crystal, symmetry, case, theory, result, experimental value
3R-WS₂, R3m, -, SCAN, "theoretical direct gap E_g,dir 1.928 eV", "smallest direct gap 2.06 eV (3R, 77 K, A exciton transition energy, exciton binding not added)"
barium zirconium molybdenum oxide (Ba₂ZrMoO₆), Fm3̄m, uniaxially strained by -1.2% along [111], DFT (LDA), net spin moment 0.0 Bohr magnetons per atom, -
gadolinium rhenium carbide (Gd₅Re₂C₇), Cmmm, -, PBE+U, a 8.015 Å; cell parameter along the b axis 14.88 Å; length of lattice vector c 3.475 Å, -
MoWTi2O8, Cm, -, DFT-r2SCAN, density ρ 5.711 g/cm3; mean NN distance 1.873 Å; a 12.85 Å; cell parameter along the b axis 3.764 Å; length of lattice vector c 6.529 Å; cell angle beta (conventional cell) 111.9 °, -